With HSEsol, we obtain for a nanosheet of InTe an electron affinity of 3.61 eV.
With r2SCAN, we obtain for a nanosheet of Ge2SeTe (in-plane strain: +2%, biaxial) an electron affinity of 3.68 eV.
Calculations on a nanosheet of TiPt2S2Se4 (ε = +2% along the shortest lattice translation, zero transverse strain) with r2SCAN (remark: doubtful) yield an electron affinity of 5.00 eV.
With PBEsol, we obtain for a sheet of Sb2Te3 (-1.6% uniaxial strain along a shortest lattice vector) an electron affinity of 4.19 eV.
Calculations on a nanosheet of TiSn2S3Se3 with HSEsol (remark: doubtful) yield an electron affinity of 5.83 eV.
Calculations on a nanosheet of SnO (uniaxially strained in-plane by +2.4%, normal to a shortest lattice vector, remaining dimensions unchanged) with RPBE yield an electron affinity of 2.37 eV.
With PBE, we obtain for a nanosheet of MoS2 an electron affinity of 4.25 eV.
With HSE06, we obtain for a nanosheet of Sb2SeS2 an electron affinity of 3.46 eV.
Calculations on a nanosheet of BiInSe3 with PBE+D4 (remark: doubtful) yield an electron affinity of 4.99 eV.
With PBEsol, we obtain for a sheet of Ga2TeSe (+4.5% uniaxial strain along a shortest lattice vector) (remark: doubtful) an electron affinity of 4.68 eV.
Calculations on a sheet of Ge2SSe (-1% biaxial strain in its plane) with PBE yield an electron affinity of 3.33 eV.
Calculations on a nanosheet of Sn2GeSe6 with PBEsol yield an electron affinity of 5.39 eV.
Calculations on a nanosheet of CdBi2Te4 (same cell size and shape as MnBi2Te4) with WC yield an electron affinity of 4.43 eV.
With PBEsol, we obtain for a nanosheet of ZrSeS (remark: doubtful) an electron affinity of 5.29 eV.
Calculations on a nanosheet of MnBiScTe4 with PBE (remark: doubtful) yield an electron affinity of 5.03 eV.
With LAK, we obtain for a sheet of Zr2SnPtS8 an electron affinity of 5.28 eV.
Calculations on a nanosheet of WMoS4 (in-plane strain: +1%, biaxial) with HSE06@PBE yield an electron affinity of 3.89 eV.
Calculations on a sheet of GaTe with PBE yield an electron affinity of 3.88 eV.
Calculations on a nanosheet of InGaTe2 with HSE06 yield an electron affinity of 3.82 eV.
With LAK, we obtain for a sheet of TiSnF8 (-2% biaxial strain in its plane) an electron affinity of 6.80 eV.
With LDA, we obtain for a nanosheet of GaSbSTe2 (remark: doubtful) an electron affinity of 5.61 eV.
Calculations on a sheet of LuNbN2Br2 with TPSS (remark: doubtful) yield an electron affinity of 5.86 eV.
Calculations on a nanosheet of CrPS4 (in-plane strain: -1%, biaxial) with PBE yield an electron affinity of 4.96 eV.
With HSE06@PBE, we obtain for a nanosheet of HfSSe an electron affinity of 4.78 eV.